DFT results

* tetragonal LaRhAsO in P4/nmm, neutral lanthanum vacancy, 32-atom supercell: r2SCAN density of states within about 0.4 eV of the Fermi level 0.364 states/eV per atom
* cubic Ba<sub>2</sub>MgSbO<sub>6</sub> in Fm-3m, manganese substituting for antimony, substituted fraction x = 1/4: r²SCAN+SOC (remark: doubtful: the cells may be in different spin or electronic states, so their differences needn't come from the stated change) density of states within about 0.4 eV of the Fermi level 0.533 states/eV per atom
* triclinic MoCuAl<sub>10</sub> in P-1, neutral interstitial boron, 36-atom supercell: PBEsol density of states within about 0.4 eV of the Fermi level 0.448 states/eV per atom
* tetragonal CaYRh<sub>2</sub> in P4/mmm, neutral calcium vacancy, 32-atom supercell: HISS density of states within about 0.4 eV of the Fermi level 0.315 states/eV per atom
* D022 VAl<sub>3</sub> in I4/mmm, tungsten substituting for aluminum (site 2 of 2), 3.7% W-doped: HSE06 density of states within about 0.4 eV of the Fermi level 0.251 states/eV per atom
* orthorhombic Mn<sub>2</sub>Si<sub>3</sub>Ge in Amm2: PBEsol density of states within about 0.4 eV of the Fermi level 0.353 states/eV per atom, spin polarisation near the Fermi level 58.83 %, largest spin moment on one atom 1.048 μB, magnetocrystalline anisotropy (positive for an easy axis) 0.010 meV/atom, magnetocrystalline anisotropy per volume (positive for an easy axis) 0.133 MJ/m³, orbital moment of the most magnetic element 0.000 μB
* tetragonal SrRu<sub>2</sub>BGe<sub>2</sub> in P4/mmm, neutral interstitial carbon, 24-atom supercell: r2SCAN density of states within about 0.4 eV of the Fermi level 0.253 states/eV per atom
* Mg2Pt5Au in Pbam, neutral Mg-on-Pt antisite (site 2 of 3), 32-atom cell: HSE06 density of states within about 0.4 eV of the Fermi level 0.528 states/eV per atom
* tetragonal TiIr<sub>2</sub>In in I4/mmm, neutral interstitial nitrogen, 32-atom supercell: HSE06 density of states within about 0.4 eV of the Fermi level 0.264 states/eV per atom
* trigonal LaVN<sub>2</sub> in P3<sub>1</sub>, phosphorus substituting for nitrogen, substituted fraction x = 1/18: HSE12s density of states within about 0.4 eV of the Fermi level 0.453 states/eV per atom
* A15 V<sub>3</sub>Sn, germanium substituting for tin, substituted fraction x = 1/8: HSE06 density of states within about 0.4 eV of the Fermi level 0.847 states/eV per atom
* tetragonal V<sub>6</sub>CrMo<sub>3</sub>Al<sub>2</sub> in I4mm: HSE06 density of states within about 0.4 eV of the Fermi level 0.523 states/eV per atom, energy of mixing from V3Cr2Al and V3Mo2Al in the P4/mmm structure 19.86 meV/atom